With DFT-PBEsol, we obtain for T2-MgAl2C2 ((11-20) plane strained biaxially by -1.6%) a (11-20) out-of-plane strain of 0.697 %.
Calculations on 6H-SiC (space group P6_3mc, no. 186) ((11-20) plane strained biaxially by +1.6%) with DFT-PBEsol yield a (11-20) out-of-plane strain of -0.495 %.
Calculations on NaNCO (space group R3m, no. 160) ((11-20) plane strained biaxially by +1%) with DFT-r2SCAN yield a (11-20) out-of-plane strain of -0.891 %.
Calculations on YGaN2 (space group P3m1) (-0.75% biaxial strain in the (11-20) plane) with DFT-PBEsol yield a (11-20) out-of-plane strain of 0.825 %.